At the ωB97M-V/SMD//B3LYP-D4 with no outer waters level, the singly charged C₂H₅O₂ anion in the aqueous phase (singlet, protonated at alcohol O; ligand, in any protonation state: ethylene glycol) shows an IAO partial charge of the most negatively charged donor atom of -1.03 e and a highest IAO charge on any H atom of 0.371 e.

At the HSE06 on r2SCAN+rVV10 geometries level, a free-standing (011) film of 8 cation layers cut from polar orthorhombic (Pca21) HfO2 (polar axis c, with 1 × (O added as a peroxide) on each face per 37 Å² cell) (remark: not checked against measurements; it may have no barrier to the lower form; only metastable; the k-mesh can miss a band edge) shows an electron affinity (EA) based on the bulk conduction band edge, on the face with positive polarisation charge of 0.48 eV and an electron affinity χ of the negatively poled surface, referenced to the bulk conduction band minimum of 1.73 eV.

According to r2SCAN+rVV10, wurtzite ZnO with aluminum substituted on 8.33% of cation sites and a compensating cation-vacancy concentration of 4.17% of cation sites (fully relaxed Zn₄₂Al₄O₄₈ supercell, one special quasi-random structure) has an effective coordination number (ECN) of Zn of 4.0, an average bond length of Zn of 1.964 Å, an effective coordination number (ECN) of Al of 3.9, an average bond length of Al of 1.777 Å, an effective coordination number (ECN) of O of 3.7 and an average bond length of O of 1.938 Å.

According to rev-vdW-DF2, H loss from cyclic CH₂CH₂CH₂CH₂CH* to cyclic CH₂CH₂CH₂CHCH* and adsorbed H on Si-terminated TaSi₂(101̄2) (remark: not checked against measurements) has a reaction energy with each species adsorbed separately of 0.25 eV.